{"formula": "boron nitride", "sg": "F-43m", "case": "S_N–V_N pair, charge +1, spin 1/2, about Cs symmetry, nucleus: N with 4 B at 1.54 to 1.56 Å, 3.15 Å from the atom with the most spin, mean of 2 alike", "xc": "r2SCAN on HSE06 geometries", "remark": "a lower, rearranged state exists", "C_Q(¹⁴N) [MHz]": -0.22, "Voronoi spin population of the atom [electrons]": 0.021}